{"formula": "(0001)-oriented wurtzite Al0.67Sc0.33N between shorted (111)-oriented platinum electrodes", "case": "8 cation planes thick, ordered alloy with zigzag chains of the rarer cation, fcc Pt strained to fit the film, abrupt single-domain model, with W in place of the metal of the electrode's first plane at its top interface, polarized away from the top interface", "xc": "PBEsol on r²SCAN+rVV10 geometries", "remark": "the same calculation in HSE06 missed its lab check", "Φn (P pointing away from the interface) [eV]": 0.49, "EC − EF at the interface that the polarisation points towards [eV]": 1.96, "hole SBH at the interface on the tail side of the polarization vector [eV]": 2.43, "EF − EV at the interface that the polarisation points towards [eV]": 0.97}
{"formula": "4H-carborundum", "case": "complex of S on the C site and S on the C site, 4H polytype, charge 0, on the C site with 4 Si at 1.89 Å and the C site with 4 Si at 1.88 to 1.90 Å, atom: S with 4 Si at 2.17 to 2.54 Å, part of the defect", "xc": "HSE06 ΔSCF on r²SCAN geometries", "remark": "such values missed their lab check, which had only other elements", "S 2p XPS chemical shift vs. S on the C site (q = +2) [eV]": -1.54}
{"formula": "protonolysis reaction Ru(OH)2F3(g) + H2O(g) → Ru(OH)3F2(g) + HF(g)", "xc": "ωB97X-D3(BJ)", "entropy of activation at 298 K with respect to the free reactants (doublet channel, 1 bar standard state) [J/(mol K)]": -156.5, "ΔZPE‡ (doublet, relative to separated reactants) [kJ mol⁻¹]": -1.0}
{"formula": "MoSSe bilayer (SMoSe/SeMoS from the bottom) at the half-way registry between AbA BcB and AbA CaC", "case": "under a vertical pressure of 1 GPa, sites lettered from the bottom, anions in capitals", "xc": "optB86b-vdW", "remark": "not checked against measurements; sensitive to the choice of valence shells", "ΔE (ΔH under pressure) vs. AbA BcB stacking [meV per unit cell]": 20.88, "spacing of the atomic planes bounding the van der Waals gap [Å]": 3.210}
{"formula": "α-aluminum(III) oxide", "sg": "R-3c", "case": "complex of an Al-site vacancy and C on the Al site, charge 0, spin 1, about C1 symmetry, nucleus: Al with 6 O at 1.81 to 2.05 Å, 10.75 Å from the atom with the most spin", "xc": "DD-PBE0 on HSE06 geometries", "remark": "the ground state is unsure; the isotropic part lacks core polarization", "²⁷Al Fermi contact coupling A_iso [MHz]": -11.0, "²⁷Al anisotropic hyperfine constant b (A∥ = a + 2b) [MHz]": 0.51}
{"formula": "clean Si-Co-Si trilayer-terminated CoSi2(111)", "case": "Ti atom (in Br3Ti; bonded to 3 Br, and to 4 Si and 3 Co of the surface) of reacted TiBr4 (split into Br3Ti (on Co and Si) and Br (on Co and Si)), coverage 0.91 per nm²", "xc": "r²SCAN+rVV10", "remark": "other products may be lower", "height relative to the topmost heavy atom of the surface before adsorption [Å]": 1.4}
{"formula": "hexagonal La2O3(0001) hydroxylated to 10.0 OH groups per nm²", "case": "loss peak (mostly the O-H stretch of weakly hydrogen-bonded OH bonded to three La) in the infrared difference spectrum (after less before, reacting groups only, field normal to the surface, 20 cm-1 line width) of the step O-H* + MoO2Cl2 → O-MoO2Cl* + HCl, 1.2 nm² cell", "xc": "r²SCAN+rVV10", "remark": "not checked against measurements; one of several forms of this termination; the product may have lower forms", "IR intensity loss per cell (equivalent single line of the same peak height) [km/mol]": 6.0}
{"formula": "amorphous phase of In-Ga-Zn-O with 2:1:3 cation stoichiometry", "case": "defect-free, quenched sample 4", "xc": "LAK ΔSCF on r²SCAN geometries", "remark": "such values missed their lab check; a learned potential made the glass", "shift in mean XPS binding energy difference (O 1s − In 3d), referenced to crystalline In2O3 [eV]": -0.08, "shift in the mean binding-energy separation (O 1s minus Ga 2p) with respect to crystalline β-Ga2O3 [eV]": -0.55, "shift in mean XPS binding energy difference (O 1s − Zn 2p), referenced to crystalline ZnO [eV]": -0.51}
{"formula": "bare Ir(111)", "case": "ordered monolayer of the thiol C2H6S (R-SH → RS* + ½ H2, R = ethyl), 5.24 molecules per nm², 1 per cell", "xc": "BEEF-vdW on rev-vdW-DF2 geometries", "remark": "not checked against measurements", "bare-substrate work function [eV]": 5.72}
{"formula": "OH-terminated α-cristobalite SiO2(101) with 4.9 single Si-OH groups per nm²", "case": "band of the O-H stretch of hydrogen-bonded OH bonded to Si (the higher in wavenumber of 2 such; one mode per cell) at the reacting site before the step Ta-O-H* + HfCl4 → Ta-O-HfCl3* + HCl (earlier: TaCl5 binds at O-H and loses Cl as HCl, then H2O replaces the grafted group's Cl with OH, releasing HCl (four times)), 1.6 nm² cell", "xc": "r²SCAN+rVV10", "remark": "such values missed their lab check in r2SCAN+rVV10", "ω_harm [1/cm]": 3619, "ν̃_harm with H replaced by ²H [1/cm]": 2636}
{"formula": "an O vacancy in amorphous In-Nb oxide (In:Nb = 5:1)", "case": "mean over 3 sites with 2 In + 1 Nb around the O site, Fermi level at the conduction band minimum, against ½O2", "xc": "HSE06", "remark": "a learned potential made the glass; not checked against measurements; single trapped electrons weren't searched, and may be lower in hybrids", "formation energy in charge state +2 [eV]": 2.88}
{"formula": "gaseous Nb(NH2)3", "case": "name: triamidoniobium", "xc": "binary-encounter-Bethe (BEB) theory on G0W0 levels//ωB97X-D3(BJ)", "remark": "not checked against measurements", "peak value of the total electron ionisation cross-section Q_ion [Å²]": 15.6, "incident electron energy at maximum ionization cross section [eV]": 70}